At the r2SCAN level, a (001)-oriented surface of Zr3CuN (Cmcm, #63) shows a surface energy per unit area of 2.1 J/m2.